Simulation summary

Q: What does r²SCANh give for SbAs3Te6 in Cm?
A: The energy of formation is -0.01 eV/atom.

Q: What does r²SCAN+rVV10 give for monoclinic Al₈Te₁₂S₃ in C2/c?
A: The energy of formation is -0.63 eV/atom.

Q: What does r²SCAN+rVV10 give for Ag4Ga in I4/m?
A: The energy of formation is 0.00 eV/atom.

Task: estimate the r²SCAN+rVV10 result for trigonal Ge₅As₂Te₈ in P3̄m1.
Answer: energy of formation -0.01 eV/atom